r²SCAN run on B2 RuAl (Pm-3m), neutral Al-on-Ru antisite, 32-atom cell, Al-rich finished: energy of formation = -1.4 eV